Computed values

r²SCAN+rVV10 run on Ir(111) (clean), band of the rock of CH2 bonded to C and Ir (mixed with the rock of CH3 bonded to C; 2 modes per cell) at the reacting site after the step ZnEt* → Zn* + Et* (earlier: ZnEt2 dissociates at its bond to Et), 1.0 nm² surface cell (remark: not checked against measurements; noisy force constants; the product may have lower forms) finished: infrared intensity I_⊥ (per cell, field perpendicular to the surface plane) = 0.0 km/mol
rev-vdW-DF2 run on hydroxylated α-cristobalite SiO2(101) (single silanols, 4.9 OH/nm²), band of the Ta-O stretch of OH bonded to Ta (the lower in wavenumber of 2 such; one mode per cell) at the reacting site before the step Ta-O-H* + HfCl4 → Ta-O-HfCl3* + HCl (earlier: TaCl5 binds at O-H and loses Cl as HCl, then H2O replaces the grafted group's Cl with OH, releasing HCl (four times)), 1.6 nm² surface cell (remark: not checked against measurements) finished: infrared intensity I_⊥ (per cell, field perpendicular to the surface plane) = 18 km/mol
rev-vdW-DF2 run on hydroxylated monoclinic HfO2(-111), with 2.3 terminal OH and 2.3 bridging OH per nm², band of the bend of OH bonded to Hf and Ru (mixed with the antisymmetric Ru-C stretch of CH bonded to two C and Ru; the lower in wavenumber of 2 such; one mode per cell) at the reacting site after the step O-H* + Ru(EtCp)(dmpd) → O-Ru(EtCp)* + Hdmpd (dmpd = 2,4-dimethylpentadienyl), 1.3 nm² cell (remark: not checked against measurements; the product may have lower forms) finished: infrared intensity I_⊥ (per cell, field perpendicular to the surface plane) = 8.1 km/mol
DFT-PBEsol run on OH/H-terminated Si(100)-(2×1) (one of each per dimer, all OH on the same side of the dimer row), band of the antisymmetric Mo-O stretch of O bonded to Mo (one mode per cell) at the reacting site after the step O-H* + O-MoO2Cl* → (O)2MoO2* + HCl (earlier: MoO2Cl2 binds at O-H and loses Cl as HCl), 1.2 nm² surface cell (remark: not checked against measurements; the product may have lower forms) finished: infrared intensity I_⊥ (per cell, field perpendicular to the surface plane) = 59 km/mol